First-principles data

In2NS (R-3m, rhombohedral) / GGA-PBE / density of states within about 0.2 eV of the Fermi energy: 0.247 states/eV per atom / Fermi-surface average of vF: 9.183 10⁵ m/s
NaBaSnBiO6 (F-43m, cubic) / r²SCAN (remark: doubtful) / density of states within about 0.2 eV of the Fermi energy: 0.067 states/eV per atom
La2Y2Si3 (P-6m2, hexagonal) / revTPSS / density of states within about 0.2 eV of the Fermi energy: 0.956 states/eV per atom
Co2P (Fm-3m, cubic), on the lattice of Ir2P / optB86b-vdW (remark: doubtful) / density of states within about 0.2 eV of the Fermi energy: 0.831 states/eV per atom
AuPdNi2 (I-4m2, tetragonal) / GGA-PBE / density of states within about 0.2 eV of the Fermi energy: 1.515 states/eV per atom / Fermi-surface average of vF: 2.283 10⁵ m/s / spin polarization P close to the Fermi level: -76.17 % / largest on-site spin moment: 0.652 μB
Ti4InAlN2 (P-6m2, hexagonal), -2.4% biaxial strain in the (11-20) plane / DFT-LDA / density of states within about 0.2 eV of the Fermi energy: 0.466 states/eV per atom
HfTi3Si4 (Pm, monoclinic), -3% uniaxial strain along [100] / GGA-PBEsol / density of states within about 0.2 eV of the Fermi energy: 0.273 states/eV per atom / strain energy: 12.80 meV per atom / applied uniaxial stress (σ > 0 for tension): -8.975 GPa
half-Heusler NbCoSb (F-43m, cubic), +2.4% biaxial strain in the (001) plane / r²SCAN (remark: doubtful: the average over energy may be far from the value at the Fermi level itself, and can even change the other way) / density of states within about 0.2 eV of the Fermi energy: 1.461 states/eV per atom
VNbO4 (Cmmm, orthorhombic) / GGA-PBEsol / density of states within about 0.2 eV of the Fermi energy: 0.570 states/eV per atom / spin polarization P close to the Fermi level: 82.65 % / largest on-site spin moment: 1.192 μB
Ru3ZnN (Pm-3m, cubic) / r²SCAN / density of states within about 0.2 eV of the Fermi energy: 0.819 states/eV per atom
VPdGe (P4/nmm, tetragonal) / revPBE / density of states within about 0.2 eV of the Fermi energy: 0.974 states/eV per atom
Sn4S2SeTe (Pm, monoclinic), on the lattice of Ge4S2SeTe / DFT-LDA / density of states within about 0.2 eV of the Fermi energy: 0.089 states/eV per atom
GeCuPF (P4/mmm, tetragonal) / r²SCAN / density of states within about 0.2 eV of the Fermi energy: 0.147 states/eV per atom / G_VRH: 52.30 GPa / polycrystalline Young's modulus (Hill): 131.3 GPa / elastic stiffness constant C11: 137.1 GPa / elastic stiffness constant C12: 32.76 GPa / elastic stiffness constant C13: 54.49 GPa
CrZrN2 (P4/mmm, tetragonal) / GGA-PBE / density of states within about 0.2 eV of the Fermi energy: 0.369 states/eV per atom / Fermi-surface average of vF: 5.469 10⁵ m/s / spin polarization P close to the Fermi level: 27.32 % / G_VRH: 147.0 GPa / polycrystalline Young's modulus (Hill): 362.5 GPa / elastic stiffness constant C11: 436.0 GPa
Nb2S3Se (P3m1, trigonal) / DFT-LDA / density of states within about 0.2 eV of the Fermi energy: 0.884 states/eV per atom
AsRuO3 (R3m, rhombohedral) / GGA-PBE / density of states within about 0.2 eV of the Fermi energy: 0.617 states/eV per atom
WRe (P3m1, trigonal), at 16 GPa / DFT-LDA / density of states within about 0.2 eV of the Fermi energy: 0.901 states/eV per atom / enthalpy difference with respect to the CsCl-type structure: 158.9 meV per atom
TiS (F-43m, cubic) / PW91 / density of states within about 0.2 eV of the Fermi energy: 1.337 states/eV per atom / Fermi-surface average of vF: 2.543 10⁵ m/s / spin polarization P close to the Fermi level: 54.94 % / largest on-site spin moment: 0.639 μB
CoCrS2Cl2, sheet / GGA-PBEsol (remark: doubtful) / density of states within about 0.2 eV of the Fermi energy: 0.204 states/eV per atom / spin polarization P close to the Fermi level: 34.84 %
CuNiO4, sheet, +3% biaxial strain in its plane / GGA-PBEsol / density of states within about 0.2 eV of the Fermi energy: 0.515 states/eV per atom / spin polarization P close to the Fermi level: 52.06 % / largest on-site spin moment: 0.258 μB / strain energy: 16.83 meV per atom / mean in-plane 2D stress (positive = tensile): 3.881 N/m
WMo2 (P-3m1, trigonal), +1.2% biaxial strain in the (0001) plane / r2SCAN+rVV10 / density of states within about 0.2 eV of the Fermi energy: 0.508 states/eV per atom / Fermi-surface average of vF: 7.841 10⁵ m/s / strain energy: 6.773 meV per atom / average in-plane stress (tensile positive): 5.796 GPa
In3GaSe4 (Cmmm), -1.5% uniaxial strain along [001] / rev-vdW-DF2 / density of states within about 0.2 eV of the Fermi energy: 0.366 states/eV per atom
HfTiNb2N4 (P2/m) / rev-vdW-DF2 / density of states within about 0.2 eV of the Fermi energy: 0.413 states/eV per atom
WS3 (Pm-3m, cubic) / GGA-PBE / density of states within about 0.2 eV of the Fermi energy: 0.651 states/eV per atom / Fermi-surface average of vF: 5.177 10⁵ m/s